{"formula": "ordered NiZr0.5Ti0.5", "sg": "No. 12", "case": "P = 2.5 GPa", "xc": "DFT (PBEsol)", "calculated energy gap [eV]": 0.00}
{"formula": "Hf2ZrNbS8", "sg": "P3m1", "case": "at 8 GPa", "xc": "HSE06+D3(BJ)", "calculated energy gap [eV]": 0.00}
{"formula": "Ga7N2P2Sb3", "sg": "R3m", "xc": "DFT (PBEsol)", "calculated energy gap [eV]": 0.00}
{"formula": "CaCoIn", "sg": "Pnma", "case": "on the lattice of CaRhIn", "xc": "DFT (PBEsol)", "calculated energy gap [eV]": 0.00}
{"formula": "LiLa2FeO6", "sg": "No. 148", "case": "(11-20)-plane biaxial strain: -3%, cell clamped out of plane", "xc": "HSEsol", "remark": "not the ground state", "calculated energy gap [eV]": 2.32}
{"formula": "chalcopyrite CuGaS2", "sg": "No. 122", "case": "-0.75% uniaxial deformation along [100]", "xc": "GW (G₀W₀@r²SCAN)", "calculated energy gap [eV]": 1.68, "observed": "unstrained CuGaS2 (chalcopyrite, I-42d): band gap = 2.5 eV (298 K, direct)"}
{"formula": "Hf2SnGeO8", "sg": "No. 65", "xc": "GW (G₀W₀@r²SCAN)", "calculated energy gap [eV]": 4.02}
{"formula": "Sn2ZrS3Te3", "sg": "P3m1", "case": "+1.6% uniaxial strain along [11-20], other dimensions held", "xc": "mTASK", "calculated energy gap [eV]": 0.00}
{"formula": "Pt3Sn", "sg": "No. 225", "xc": "DFT (PBEsol)", "calculated energy gap [eV]": 0.00}
{"formula": "β-KrF2", "sg": "P42/mnm", "xc": "B1WC", "calculated energy gap [eV]": 4.94}
{"formula": "Co3Ir2Si5", "sg": "No. 12", "case": "+0.8% uniaxial deformation along [100]", "xc": "DFT (PBEsol)", "calculated energy gap [eV]": 0.00}
{"formula": "YBrClI", "sg": "No. 2", "case": "-1% uniaxial deformation along [010]", "xc": "DFT (LDA)", "calculated energy gap [eV]": 2.36}
{"formula": "Zr4V5", "sg": "No. 139", "case": "spin-restricted", "xc": "DFT (PBEsol)", "calculated energy gap [eV]": 0.00}
{"formula": "ordered Hg0.25Zn0.75S", "sg": "No. 156", "case": "-2% (0001) biaxial strain", "xc": "hybrid DFT (HSE06)", "calculated energy gap [eV]": 1.80}
{"formula": "La2NiPtGa4Al8", "sg": "No. 139", "xc": "DFT (r2SCAN)", "calculated energy gap [eV]": 0.00}
{"formula": "Sr3Zn3SeTeS4", "sg": "No. 5", "xc": "DFT (PBEsol)", "calculated energy gap [eV]": 1.18}